Formula & Case & Functional & Remark & Result \\
\hline
isolated H2O molecule on defect-free, free-standing hexagonal bilayer SiO2 & - & HSE06-D3(BJ) on r2SCAN+rVV10 geometries & r2SCAN+rVV10 missed its lab check on the few such cases measured & adsorption energy E_ads in the physisorbed state (negative when bound) -0.148 eV; energy at the in-pore minimum relative to the free gas -0.21 eV \\
one He atom on free-standing graphene with a divacancy whose 4 rim atoms are replaced by N & - & rev-vdW-DF2 on r2SCAN+rVV10 geometries & r2SCAN+rVV10 missed its lab check on the few such cases measured & adsorption energy E_ads in the physisorbed state (negative when bound) -0.030 eV \\
adsorbed C atom on NiSi(111) with mixed Ni–Si termination & axes b < a < c, 1.3 C atoms/nm², most stable site & r2SCAN+rVV10 on rescaled rev-vdW-DF2 geometries & the same calculation in rev-vdW-DF2 missed its lab check on pure metals & reaction energy ΔE for CH4(g) + * → C* + 2 H2(g) (negative if exothermic) 2.03 eV \\
AlMe2Cl adsorbed on GaAs(100)-(2×2), ending in As-S pairs & undissociated, 0.78 molecules/nm² & ωB97M-V//r2SCAN+rVV10 & not checked against measurements & adsorption energy referenced to half a gas-phase [AlMe2Cl]2 molecule -0.66 eV \\
AlMe2Cl adsorbed on 4H-SiC(0001), with one OH on each top Si atom & coverage 1.02 per nm², intact & rev-vdW-DF2//r2SCAN+rVV10 & not checked against measurements; an idealized termination & adsorption energy referenced to half a gas-phase [AlMe2Cl]2 molecule -0.22 eV \\
AlMe2Cl adsorbed on GaN(10-10), with one NH2 on each top Ga and one H on each top N & undissociated, 1.01 molecules/nm² & ωB97M-V//r2SCAN+rVV10 & not checked against measurements & adsorption energy referenced to half a gas-phase [AlMe2Cl]2 molecule -1.30 eV \\
one Cl2 molecule on free-standing graphene with a six-atom hole (one ring) whose 6 rim atoms each carry one H & - & RPBE-D3(0) on r2SCAN+rVV10 geometries & r2SCAN+rVV10 missed its lab check on the few such cases measured; the molecule can also react with the sheet & adsorption energy E_ads in the physisorbed state (negative when bound) -0.310 eV \\
AlCl3/Si(100) adsorption system, bare p(2×2) substrate with buckled dimers & undissociated, 0.85 molecules/nm² & HSE06-D3//r2SCAN+rVV10 & the same calculation in r2SCAN+rVV10 missed its lab check & Ead referenced to 0.5 Al2Cl6 -1.67 eV \\
BH3 on fluorinated α-Al2O3(0001), bridging F density 15.3 × 10¹⁴ cm⁻² & undissociated, 0.73 molecules/nm² & r2SCAN+rVV10 & not checked against measurements & Ead referenced to 0.5 B2H6 0.86 eV \\
AlMe2Cl adsorbed on bare θ-TaN(0001), ending in Ta & coverage 1.12 per nm², intact & r2SCAN+rVV10 in VASP & this method missed its lab check; the surface is metastable, as it has a lower form; at best metastable, as a reacted form is lower in r2SCAN+rVV10 & adsorption energy referenced to half a gas-phase [AlMe2Cl]2 molecule -1.95 eV \\
AlMe2Cl adsorbed on AlN(10-10), with one OH on each top Al and one H on each top N & coverage 1.08 per nm², intact & HSE06-D3//r2SCAN+rVV10 & not checked against measurements; the surface is metastable, as it has a lower form & adsorption energy referenced to half a gas-phase [AlMe2Cl]2 molecule -1.17 eV \\
AlMe3 adsorbed on β-Si3N4(0001) with 6.0 Si-H and 6.0 NH per nm² & undissociated, 0.67 molecules/nm² & RPBE-D3//r2SCAN+rVV10 & not checked against measurements & adsorption energy relative to half a TMA dimer in the gas phase -0.49 eV \\
AlMe2Cl adsorbed on bare amorphous HfO2 & coverage 0.84 per nm², intact & RPBE-D3//r2SCAN+rVV10 & not checked against measurements; one small patch, and a learned potential made the glass & adsorption energy referenced to half a gas-phase [AlMe2Cl]2 molecule -2.12 eV \\
AlCl3 adsorbed on fluorinated rutile SnO2(110) with 4.7 terminal and 4.7 bridging F per nm² & undissociated, 0.78 molecules/nm² & RPBE-D3//r2SCAN+rVV10 & not checked against measurements; the gap nearly closes, so it's sensitive to the cell and method; depends on the slab's thickness; at best metastable, as a reacted form is lower in r2SCAN+rVV10 & Ead referenced to 0.5 Al2Cl6 -0.42 eV \\
single argon atom on an unsupported h-BN monolayer missing one nitrogen atom & the relaxed defect's two sides differ, and one is called the upper & rev-vdW-DF2 on r2SCAN+rVV10 geometries & r2SCAN+rVV10 missed its lab check on the few such cases measured & adsorption energy (in its physisorption well on the upper side, negative if bound) -0.100 eV \\